First-principles data

amorphous InGaZnO4 of low density (5.24 g/cm³), O vacancy (charge +1; the missing O was bonded to 2 Ga and 1 Zn; nearest metals Ga at 1.8 Å, Zn at 2.1 Å, Ga at 2.5 Å, In at 3.4 Å and In at 3.7 Å)
functional: HSE06
remark: not checked against measurements; a learned potential made the glass
ΔE vs. the mean of the q+1 and q−1 charge states (state q never stable if ΔE > 0): 0.31 eV